{"formula": "GeTiO3", "sg": "P4mm", "xc": "PBE", "volume per atom [Å^3/atom]": 13.2}